Calculated properties

| Formula | Space group | System | Functional | Remark | Result | observed |
|---|---|---|---|---|---|---|
| Zr4HfC4 | I4/m | - | PET-OMAD-S (machine-learned potential) | - | bulk modulus K 174 GPa | - |
| Mg2ZnHgSe4 | Cm, No. 8 | +2% uniaxial deformation along [100] | HSE06 hybrid DFT | - | volume per atom 26.4 Å3/atom | - |
| Cs2ScI5 | P4/mmm, No. 123 | +1.5% uniaxial deformation along [001] | DFT (PBEsol) | - | volume per atom 48.2 Å3/atom | - |
| UAuCu4 | F-43m, No. 216 | +0.8% uniaxial deformation along [001] | HSE06 hybrid DFT | not the ground state | net spin moment 0.35 μB/atom | - |
| Si2SnGe | C2/m, No. 12 | - | MS1 | doubtful: a label or description may not fit the structure that was computed | density of electronic states g(E) within roughly 0.2 eV on either side of the Fermi level 0.461 states/eV per atom | - |
| ScCrO4 | I41/amd, No. 141 | initial structure Fddd | r2SCAN meta-GGA | - | volume per atom 11.7 Å3/atom | - |
| chromous oxide | P42/mmc, No. 131 | -2.4% isotropic strain within the (001) plane | WC | - | maximum local spin moment 2.888 Bohr magnetons | - |
| URh2Ge2 | I4/mmm, No. 139 | - | HISS | - | calculated band gap 0.00 eV | URh2Ge2 (phase not stated): band gap 0 eV (a metal, no gap) |
| Ti4PbSn | P-6m2, No. 187 | - | DFT-LDA | - | ΔE_f -0.28 eV/atom | - |
| La5YSb6 | C2/m, No. 12 | - | r2SCAN meta-GGA | - | ΔE_f -1.51 eV/atom | - |
| C16H6F4N2O2 | P21/c, No. 14 | at a pressure of 4 GPa | r²SCAN+D3(BJ) | - | calculated band gap 1.04 eV | - |
| CdBe3S3Se | Amm2, No. 38 | - | PET-MAD-S 1.6 (machine-learned potential) | without LO-TO splitting | highest phonon wavenumber at q = 0 (without LO–TO splitting) 580 cm^-1 | - |
| C12H24MnN6O2S4 | P21/c, No. 14 | at a pressure of 2 GPa | HSE06+D3(BJ) | - | calculated band gap 4.25 eV | - |
| GaB3N2P2 | - | 2D sheet, uniaxial ΔL/L_0 = +2% along the in-plane direction orthogonal to a shortest lattice vector | vdW-DF3-opt2 | doubtful | ionization potential 5.33 eV | - |
| SrAu3Sn | P4/nmm, No. 129 | - | HSE06 hybrid DFT | - | volume per atom 24.5 Å3/atom | - |
| Cu3In4 | C2/m, No. 12 | - | DFT (PBEsol) | - | ΔE_f 0.02 eV/atom | - |
| Cd5MgSe4Te2 | P3m1, No. 156 | - | r2SCAN meta-GGA | - | bulk modulus K 47 GPa | - |
| C10H8N6 | P21, No. 4 | - | LAK | - | calculated band gap 4.08 eV | - |
| RuOCl2 | Immm, No. 71 | at a pressure of 6 GPa | HSE06+D3(BJ) | - | volume per atom 15.9 Å3/atom | - |
| WZ indium monophosphide | - | -1.6% isotropic strain within the (10-10) plane | Vashishta (force field) | - | strain-induced change in total energy 4.648 meV/atom; ⟨σ_∥⟩ (tension positive) -1.727 GPa | - |
| LiBi3O8 | C2/m, No. 12 | - | SevenNet-0 (machine-learned potential) | without LO-TO splitting | highest phonon wavenumber at q = 0 (without LO–TO splitting) 583 cm^-1 | - |
| AlGaIn6N6As2 | Cm | - | DFT (PBEsol) | - | calculated band gap 0.00 eV | - |
| Li2MgSnS4 | I-4, No. 82 | - | HSE06 hybrid DFT | - | calculated smallest valence-to-conduction band gap at the same k-point 3.712 eV | - |
| rhodium aluminide | P213, No. 198 | - | r2SCAN meta-GGA | - | volume per atom 13.7 Å3/atom | - |
| ScInN2 | P3m1, No. 156 | -1.2% uniaxial deformation along [0001] | WC | - | directionally averaged hole effective mass (harmonic mean) 0.591 mₑ | - |
| Sn9Si2C | P3m1 | -2.4% uniaxial strain along [1-100], other dimensions held | r2SCAN meta-GGA | - | average nearest-neighbor distance 2.556 Å; shortest bond length from C to its first coordination sphere 2.199 Å; longest C–neighbour distance in the first coordination sphere 2.199 Å | - |
| Ti2NbSe3Te3 | P3m1, No. 156 | - | v2-sregTM | - | density of electronic states g(E) within roughly 0.2 eV on either side of the Fermi level 0.553 states/eV per atom | - |
| InGa6As3Sb4 | R3m, No. 160 | - | r2SCAN meta-GGA | - | mass density 5.448 g/cm^3; average nearest-neighbor distance 2.564 Å; length of lattice vector a 4.245 Å; unit cell dimension c 72.97 Å; ⟨d⟩ from the As site to its 4 NNs 2.545 Å | - |
| C4HN5 | P21/c, No. 14 | +2.4% (010) biaxial strain, out-of-plane dimension fixed | r²SCAN+D3(BJ) | - | average nearest-neighbor distance 1.196 Å; shortest bond length from N to its first coordination sphere 1.022 Å; longest N–neighbour distance in the first coordination sphere 1.340 Å | - |
| InGa2Al2P5 | I-4m2 | - | HSE06 hybrid DFT | - | length of lattice vector a 5.547 Å; lattice parameter b 5.547 Å; unit cell dimension c 27.84 Å; mass density 3.592 g/cm^3; average nearest-neighbor distance 2.390 Å | - |
| IrNi2Cu2 | Imm2, No. 44 | - | MACE-MPA-0 (machine-learned potential) | - | volume per atom 12.1 Å3/atom | - |
| H4GeNBr3 | R3, No. 146 | - | rev-vdW-DF2 | doubtful: it relaxed to a cell whose proportions differ from the given one's by over 8% | volume per atom 19.1 Å3/atom | - |